Simulation summary

Q: What does r2SCAN on HSE06 geometries give for a Cu–Na defect pair (Cu_Zn–Na_Zn) in wurtzite zinc oxide (P63mc) (charge -1, spin 1/2, about Cs symmetry, nucleus: Zn with 4 O at 1.95 to 1.98 Å, 3.25 Å from the atom with the most spin, mean of 2 alike) (remark: the isotropic part lacks core polarization)?
A: The ⁶⁷Zn Fermi contact parameter a is -2.13 MHz and the b(⁶⁷Zn) (hyperfine convention A∥ = a + 2b) is 0.11 MHz.